First-principles data

XeF2 adsorbed on Si(100)-(2×1), with one OH and one H on each dimer, and every OH on the same side of the row, coverage 0.85 per nm², intact / r2SCAN+rVV10 (remark: not checked against measurements; at best metastable, as a reacted form is lower in r2SCAN+rVV10) / Ead (negative values indicate attraction to the surface) -0.46 eV
SiH4 adsorbed on H-terminated diamond(111) (one H per surface C), coverage 1.14 per nm², intact / rev-vdW-DF2//r2SCAN+rVV10 (remark: not checked against measurements) / Ead (negative values indicate attraction to the surface) -0.16 eV
HCHO adsorbate on non-crystalline SiO2 with an areal density of 4.1 OH groups per nm², coverage 0.69 per nm², intact / r2SCAN+rVV10 (remark: this method missed its lab check; one small patch, and a learned potential made the glass; the surface is metastable, as it has a lower form; at best metastable, as a reacted form is lower in r2SCAN+rVV10) / Ead (negative values indicate attraction to the surface) -0.72 eV
Ti(CH3)2Cp2 adsorbed on Si-terminated C49-TiSi2(021) (axes a < c < b) / r2SCAN+rVV10//rev-vdW-DF2 (remark: the same calculation in rev-vdW-DF2 missed its lab check) / adsorption energy, with more negative values meaning stronger binding -1.41 eV / formation energy with Ti(s), CH4(g) and H2(g) as reference states 11.33 eV